First-principles data

DFT (PBE) run on LiNbO3-type zinc metagermanate, (112̄0) surface, film thickness 5.1 Å finished: ionization energy = 6.77 eV
revTPSS run on 3R-MoSSe (R3m), sheet, 2 layers (remark: doubtful) finished: ionization energy = 4.49 eV
DFT (PBE) run on LaSbTe (P4/nmm), (100) surface, film thickness 8.7 Å finished: ionization energy = 4.30 eV
HSE06@PBE run on Al₂SeTe (R3m), nanosheet, number of layers: 2 (remark: doubtful) finished: ionization energy = 5.76 eV